When BaTiO3 (Cmc21) is calculated with r²SCAN, the net magnetic moment μ is 0.0 μB/atom. We ran r2SCAN+rVV10 on trigonal cadmium lead arsenide (Cd2PbAs2) (P-3m1) and found that its net magnetic moment μ is 0.0 μB/atom. When tetragonal potassium ruthenium phosphide (KRu2P2) (I4/mmm) is calculated with r²SCAN, the net magnetic moment μ is 0.0 μB/atom. When orthorhombic KBiO3 (potassium bismuthate) (Cmcm) is calculated with r²SCAN, the net magnetic moment μ is 0.0 μB/atom. When trigonal MgGe2As2Se2 (P-3m1) is calculated with r2SCAN+rVV10, the net magnetic moment μ is 0.0 μB/atom. We ran r2SCAN+rVV10 on NaLi3S2 (Pmc21) and found that its net magnetic moment μ is 0.0 μB/atom. When hexagonal La-Pd-Be compound LaPd3Be2 (P6/mmm) is calculated with GGA-PBEsol, the net magnetic moment μ is 0.0 μB/atom. When rhombohedral palladium selenide (Pd3Se8) (R-3) is calculated with r²SCAN, the net magnetic moment μ is 0.0 μB/atom. We ran r2SCAN+rVV10 on SnCl3F (C2221) and found that its net magnetic moment μ is 0.0 μB/atom. We ran r²SCAN on rhombohedral Li2O2 (dilithium peroxide) (R-3) and found that its net magnetic moment μ is 0.0 μB/atom. When cubic Na-Cd compound Na7Cd (Fm-3m) is calculated with GGA-PBE, the net magnetic moment μ is 0.0 μB/atom. When Mg2ZnBN3 (P-6m2) is calculated with r2SCAN+rVV10, the net magnetic moment μ is 0.0 μB/atom. We ran r²SCAN on hexagonal Ba-Pd-Cd compound BaPdCd (P63/mmc) and found that its net magnetic moment μ is 0.0 μB/atom. We ran r²SCAN on orthorhombic Ca-Sn compound CaSn4 (Cmmm) and found that its net magnetic moment μ is 0.0 μB/atom. We ran r²SCAN on orthorhombic uranium ruthenium boride (URuB4) (Cmmm) and found that its net magnetic moment μ is 0.0 μB/atom. We ran r2SCAN+rVV10 on tetragonal LiCeON (P4/nmm) and found that its net magnetic moment μ is 0.0 μB/atom. We ran r²SCAN on cubic rhodium hydride (Rh3H8) (Pm-3m) and found that its net magnetic moment μ is 0.0 μB/atom. We ran r2SCAN+rVV10 on rhombohedral BiOAt (R-3m) and found that its net magnetic moment μ is 0.0 μB/atom. When BeC4O4 (I-4) is calculated with r²SCAN, the net magnetic moment μ is 0.0 μB/atom. When orthorhombic distrontium silicide (Pnma) is calculated with r2SCAN+rVV10, the net magnetic moment μ is 0.0 μB/atom. When CaI3(SCN) (P-1) is calculated with r2SCAN+rVV10, the net magnetic moment μ is 0.0 μB/atom. When orthorhombic LuGaGeO5 (Pbam) is calculated with r²SCAN, the net magnetic moment μ is 0.0 μB/atom. When KSnAsTe (Pca21) is calculated with r²SCAN, the net magnetic moment μ is 0.0 μB/atom. When tetragonal Th-Al-Sn compound Th4AlSn (I422) is calculated with r²SCAN, the net magnetic moment μ is 0.0 μB/atom. When TlPbTeI (Ama2) is calculated with r2SCAN+rVV10, the net magnetic moment μ is 0.0 μB/atom. We ran r2SCAN+rVV10 on rhombohedral AlS (aluminium monosulfide) (R3m) and found that its net magnetic moment μ is 0.0 μB/atom. We ran r²SCAN on Hg2MoO4·H2O (P21) and found that its net magnetic moment μ is 0.0 μB/atom. When tetragonal InVO4 (indium orthovanadate) (I41/amd) is calculated with r²SCAN, the net magnetic moment μ is 0.0 μB/atom. When monoclinic tantalum rhenium selenide (Ta2ReSe6) (Cm) is calculated with optB88-vdW, the net magnetic moment μ is 0.0 μB/atom. We ran r2SCAN+rVV10 on rhombohedral K3Co(OH)6 (R-3c) and found that its net magnetic moment μ is 0.0 μB/atom. When montroydite (HgO) (Pnma) is calculated with r2SCAN+rVV10, the net magnetic moment μ is 0.0 μB/atom. We ran r2SCAN+rVV10 on orthorhombic SnGeS3 (Ima2) and found that its net magnetic moment μ is 0.0 μB/atom.